DFT-r2SCAN predicts that Zr6In2N [Fm-3m] has an E_form of -0.64 eV per atom.
DFT-r2SCAN predicts that Li3Y2NpSe6 [C2/m] has a nearest-neighbour Li–Se distance of 2.80 angstrom, a nearest-neighbour Y–Se distance of 2.86 angstrom and a nearest-neighbour Np–Se distance of 2.93 angstrom.
DFT-r2SCAN predicts that Dy3Ni13B2 [P6/mmm] has an EFG Vzz (B) of -0.63 ×10²¹ V/m², an asymmetry parameter of the electric field gradient at B of 0.00, an abs(CQ) for B of 0.619 MHz and a highest ν_NQR(B) of 0.309 MHz.
r2SCAN+U gives MnVSbO6 [Pbcn] an average electron effective mass of 1.50 m_e.
DFT-r2SCAN predicts that TiTa2VC4 [P2/m] has an atomic volume of 10.4 A^3/atom.
DFT-r2SCAN predicts that SrCu6Ge2 [P4/mmm] has an Im ε_inter at ħω = 3 eV of 7.8 and an Im ε_inter at ħω = 5 eV of 6.0.
r2SCAN+U gives NaYbMnO3 [Cmcm] a net spin moment of 0.00 Bohr magnetons per atom.
DFT-r2SCAN predicts that yttrium oxytungstate [P2_12_12_1] has a mean atoms-in-molecules (AIM) charge on Y of 2.29 e, a mean atoms-in-molecules (AIM) charge on W of 3.13 e and a mean atoms-in-molecules (AIM) charge on O of -1.28 e.
DFT-r2SCAN gives Ca2CuAuP2 [P-6m2] a resistivity–mean free path product along the worst axis of 265 ×10⁻¹⁶ Ω m².
DFT-r2SCAN gives MgZr8 [I4/mmm] an EFG Vzz (Mg) of 0.10 ×10²¹ V/m², an asymmetry parameter of the electric field gradient at Mg of 0.00, an abs(CQ) for Mg of 0.468 MHz and a highest ν_NQR(Mg) of 0.140 MHz.
r2SCAN+U predicts that Na3V3O8 [C2/m] has a convex hull distance ΔE_hull of 8 meV/atom and a density of 3.30 g/cm3.
DFT-r2SCAN predicts that EuCuSn2 [Cmcm] has a N(EF) with SOC of 0.66 per eV per atom.
r2SCAN+rVV10 gives C14H18Ag2I4N2 [P-1] an elastic constant C45 of 3.1 GPa, an elastic constant C46 of 1.9 GPa and an elastic constant C56 of 0.4 GPa.
r2SCAN+rVV10 shifted to the HSE06 gap predicts that TlAuThTe3 [Cmcm] has a calculated optical absorption onset relative to Eg of 0.25 eV, a photon energy at which the direct absorption coefficient reaches 10 μm⁻¹ of 2.25 eV, a direct absorption coefficient at 589 nm of 6.2 per μm and an ideal solar cell efficiency for a 0.5 μm thick absorber with direct absorption only of 24.7 %.
DFT-r2SCAN predicts that LaMg6Zn4 [P-6m2] has a C_abs/V of a small sphere in water (400–700 nm) of 12 μm²/μm³ and a C_abs/V of a small sphere in water (700–1350 nm) of 3.5 μm²/μm³.
DFT-r2SCAN predicts that NiPt4Al [Cmmm] has a bare Drude plasma energy of 5.67 eV, a lowest principal unscreened plasma frequency of 4.50 eV, an energy of the lowest-lying plasmon of 16.58 eV, a plasmonic quality factor −ε1/ε2 at 633 nm of 0.43, a solar absorptance of an opaque sample of 31 % and a luminous transmittance of a 10 nm thick film of 18 %.